loss of one H atom from adsorbed Co(CH2CHCH2) to the surface, forming Co(CH2CHCH)* and H*, on Si-terminated CoSi2(111) / RPBE//rev-vdW-DF2 (remark: this method puts whole depositions too far uphill) / reaction energy (each species adsorbed separately) 0.57 eV
TiN(111) + 1 ML O (next-layer N sites) + 1/3 ML H (on O), reaction O-H* + RuCp2 → O-Ru(C5H5)* + CpH (RuCp2 = bis(cyclopentadienyl)ruthenium), 0.93 nm² cell / RPBE//r2SCAN+rVV10 (remark: not checked against measurements) / reaction energy (from the separated reactants to the adsorbed products) 2.49 eV / reaction energy (from the separated reactants to the separated products) 1.52 eV / desorption energy of the gaseous product -0.97 eV
amorphous SiO2 with 4.1 OH per nm², reaction O-H* + Hf(OtBu)4 → O-Hf(OtBu)3* + tBuOH (Hf(OtBu)4 = tetrakis(tert-butoxo)hafnium) at a full inhibitor layer of acetic acid (bound by AcOH + OH* → C2H3O2* + H2O; 3.4 per nm²), 1.45 nm² cell / r2SCAN+rVV10 (remark: not checked against measurements; one patch of a glass that a learned potential made; the separated products may be too high; the slab has a lower form) / reaction energy (from the separated reactants to the separated products) -0.69 eV
reaction SiN(CH3)2* → N(CH3)2* + Si* on Si-terminated TiSi(210) (axes b < c < a) / rev-vdW-DF2 (remark: not checked against measurements) / reaction energy (each species adsorbed separately) 0.34 eV
Cl-terminated Si(100)-(2×1), one Cl per dimer atom, etch step (*Si)2(*SiCl)GeCl → the surface without it + GeCl2(g) (GeCl2 leaving, with its neighbour's Cl; Ge in place of the reacting Si atom), 1.18 nm² cell / HSE06-D3(BJ)//r2SCAN+rVV10 (remark: r2SCAN+rVV10 missed its lab check on desorption; for the first to leave a perfect terrace; other bonds change too) / reaction energy (to the separated products) 5.26 eV
CH3C(CH)C(CH2)CH3* → CH3C(C)C(CH2)CH3* + H* on Ru(0001) / rev-vdW-DF2 (remark: not checked against measurements) / reaction energy (each species adsorbed separately) -0.33 eV
clean InAs(110) surface, reaction Mg (adatom) + In (top layer) → Mg (top layer) + In (adatom) (an adatom's exchange into the top layer), 1.57 nm² cell / HSE06-D3(BJ)//r2SCAN+rVV10 (remark: not checked against measurements) / reaction energy -0.76 eV
unpassivated, adsorbate-free Ge(001) surface, 2×1, reaction AsH3(g) → AsH2* + H* (dissociative adsorption; AsH2 goes to the Ge atom and H to the Sn atom) at neighbouring atoms of two dimers in one row (bare Ge and bare Sn), 2.56 nm² cell / RPBE//r2SCAN+rVV10 (remark: not checked against measurements) / reaction energy (from the separated reactants to the product) -0.38 eV